{"compound": "clean Ir(111) surface", "system": "Pt atom (bonded to 6 C) of intact adsorbed Pt(MeCp)Me3, surface concentration Γ = 0.98 nm⁻²", "method": "PBEsol ΔSCF on r2SCAN+rVV10 geometries", "remark": "not checked against measurements; a charge-transfer final state, so the main line may lie higher; less sure for a transition metal in a compound", "core-level Pt 4f7/2 binding-energy shift (relative to Pt bonded to 8 C in gaseous Pt(MeCp)Me3, after adding the adsorbate-free surface's work function) [eV]": -0.11}
{"compound": "Ru(0001)-p(2×2)-O (θ = 1/4, hcp sites)", "system": "Pt atom (in C9H15Pt; bonded to 8 C) of the adsorbed product of the step Pt(MeCp)Me3 → C9H15Pt* + H* (Pt(MeCp)Me3 dissociates at a C-H bond of the ring's methyl), surface concentration Γ = 0.99 nm⁻²", "method": "r2SCAN ΔSCF on r2SCAN+rVV10 geometries", "remark": "not checked against measurements; the product may have lower forms; less sure for a transition metal in a compound", "core-level Pt 4f7/2 binding-energy shift (relative to Pt bonded to 8 C in gaseous Pt(MeCp)Me3, after adding the adsorbate-free surface's work function) [eV]": -0.36, "initial-state part of the Pt 4f7/2 shift (relative to Pt bonded to 8 C in gaseous Pt(MeCp)Me3, after adding the adsorbate-free surface's work function) [eV]": 1.47, "final-state (screening) part of the Pt 4f7/2 shift (relative to Pt bonded to 8 C in gaseous Pt(MeCp)Me3, after adding the adsorbate-free surface's work function) [eV]": -1.83}
{"compound": "gaseous tetrakis(trifluorophosphine)platinum (Pt(PF3)4)", "system": "Pt atom (bonded to 4 P), one molecule in free space", "method": "PBEsol ΔSCF on r2SCAN+rVV10 geometries", "remark": "its lab check passed, but lacked some of these elements; less sure for a transition metal in a compound", "core-level Pt 4f7/2 binding-energy shift (relative to Pt bonded to 8 C in gaseous Pt(MeCp)Me3) [eV]": 1.56}